First-principles data

Formula	Space group	Case	Theory	Result
Ag3Al5	P2/m	neutral silver vacancy defect (Vac(Ag)) (next to 6 Ag and 6 Al), 32-atom cell	r2SCAN	electronic density of states near the Fermi level (within about 0.4 eV) 0.295 states/eV per atom
PdCuBr6	C2/m	-	HSE12	magnetic moment per atom 0.12 Bohr magnetons per atom